Computed values

compound & symmetry & case & theory & remark & result & experiment \\
\hline
Ag2CdGeTe4 & I-4 & - & r2SCAN+rVV10 & - & shear modulus G 14 GPa; elastic modulus (E) 37 GPa & - \\
Ba1 In3 Ir2 & Cmcm, no. 63 & (010) surface & r2SCAN+rVV10 & - & surface energy 1.03 J/m² & - \\
Ni2 O9 V4 & Cc, no. 9 & - & r2SCAN+U & - & volume 9.9 Å³/atom & - \\
half-Heusler LiMgSb & - & - & derived from AFQMC on cohesion (with the RPA's size correction) & - & correlation component E$_{coh}$^corr of the cohesive energy 1.18 eV atom⁻¹ & - \\
Ir1 O4 Sc1 & P2/c, no. 13 & - & DFT-r2SCAN & - & heat of formation -2.01 eV atom⁻¹ & - \\
K3 O6 Sb2 Y1 & P-3m1, no. 164 & - & DFT-r2SCAN & - & shear modulus G 30 GPa; elastic modulus (E) 73 GPa & - \\
Mo1 O5 U1 & Pcca, no. 54 & - & r2SCAN+U & - & largest local moment 0.89 Bohr magnetons; magnetization 0.00 T; energetic preference for ferromagnetism over the lowest-lying alternative ordering -6.3 meV per magnetic atom & - \\
As1 Rh1 Sb1 & P2$_{1}$/c, no. 14 & - & r2SCANh & - & volume 19.5 Å³/atom & - \\
Cs1 Li2 Sb1 & Fm-3m, no. 225 & - & r2SCAN+rVV10 & - & heat of formation -0.46 eV atom⁻¹ & - \\
Mn1 O8 Pd3 & R-3m, no. 166 & (0001) surface & DFT-r2SCAN & - & surface energy 1.57 J/m² & - \\
Cd2 O7 V2 & C2/m, no. 12 & - & DFT-r2SCAN & - & bulk modulus K 95 GPa & - \\
Bi1 Pr1 Pt1 & F-43m, no. 216 & (110) surface & DFT-r2SCAN & - & surface energy 1.02 J/m² & - \\
Bi1 Fe1 Pd6 & P4/mmm, no. 123 & - & DFT-r2SCAN & - & total magnetic moment per atom 0.00 μB per atom & - \\
CaTh4Pd15 & P4/mmm & - & DFT-r2SCAN & - & heat of formation -0.90 eV atom⁻¹ & - \\
F6 Mg1 Ti1 & R-3, no. 148 & - & DFT-HSE06 & - & calculated smallest direct band-gap energy E$_{g}$,dir 7.04 eV & - \\
LaZnGa & P63/mmc & - & DFT-r2SCAN & - & total magnetic moment per atom 0.00 μB per atom & - \\
Mo1 N2 Zn1 & P6$_{3}$mc, no. 186 & - & DFT-r2SCAN & - & shear modulus G 112 GPa; elastic modulus (E) 294 GPa & - \\
Ca1 F6 Ti1 & Fm-3m, no. 225 & - & DFT-r2SCAN & - & calculated smallest direct band-gap energy E$_{g}$,dir 5.39 eV & - \\
I1 O2 Ra1 Sb1 & Cmcm, no. 63 & - & r2SCAN+rVV10 & - & total magnetic moment per atom 0.00 μB per atom & - \\
Ge3 Li1 Sb1 Te5 & R3m, no. 160 & (10-14) surface & r2SCAN+rVV10 & may be polar & surface energy 0.43 J/m² & - \\
Mg3 Ni1 O4 & R-3m, no. 166 & - & r2SCAN+U & - & bulk modulus K 178 GPa & - \\
Ti6PtIn & Pm-3 & (111) surface & DFT-r2SCAN & - & surface energy 1.93 J/m² & - \\
Ca2Al2SiO7 & P-421m & - & diffusion Monte Carlo on cohesion (with LDA's fixed nodes) & - & DMC atomization energy per atom 6.234 eV atom⁻¹ & - \\
Hf1 O4 V1 & C2/m, no. 12 & (001) surface & DFT-r2SCAN & - & ionisation energy 5.62 eV & - \\
Eu1 In4 Ni1 & Cmcm, no. 63 & - & DFT-r2SCAN & - & density 8.17 g/cm^3; formation energy with respect to competing phases -8 meV atom⁻¹; cohesive energy 3.17 eV atom⁻¹; D(E$_{F}$) 0.39 per eV per atom & - \\
Ca1 Cr1 O7 P2 & P-1, no. 2 & - & DFT-HSE06 & - & calculated smallest direct band-gap energy E$_{g}$,dir 4.65 eV; density 3.23 g/cm^3; formation energy with respect to competing phases 1 meV atom⁻¹ & - \\
Ba2InOsO6 & Fm-3m & - & DFT-HSE06 & - & calculated smallest direct band-gap energy E$_{g}$,dir 2.63 eV & - \\
dhcp La & - & - & DFT-r2SCAN & - & density 6.19 g/cm^3; formation energy with respect to competing phases 0 meV atom⁻¹; cohesive energy 3.93 eV atom⁻¹; D(E$_{F}$) 1.63 per eV per atom & density = 6.17 g/cm³ (hcp), cohesive energy = 431 kJ/mol (atomisation enthalpy) \\
chalcopyrite ZnSiP$_{2}$ & I-42d, no. 122 & - & LAK & - & volume 19.4 Å³/atom & - \\
O3-NaCrO$_{2}$ & - & - & r2SCAN+U & - & total magnetic moment per atom 0.00 μB per atom & - \\
As2 Mn2 Ni1 V1 & Pmc2$_{1}$, no. 26 & - & DFT-r2SCAN & - & total magnetic moment per atom 0.00 μB per atom & - \\
Fe1 Ga3 Tc2 & P4/mmm, no. 123 & - & DFT-r2SCAN & - & largest local moment 2.75 Bohr magnetons; magnetization 0.00 T; spin polarization ratio at the Fermi energy (absolute value) 0.00 %; energetic preference for ferromagnetism over the lowest-lying alternative ordering -23 meV per magnetic atom & - \\